compound & space group & functional & ΔH$_{f}$ [eV/atom] \\
\hline
ordered CdSe$_{0.75}$Te$_{0.25}$ & R-3m & r2SCAN+rVV10 & -0.58 \\
AlCuNi & Imm2 & LDA & -0.38 \\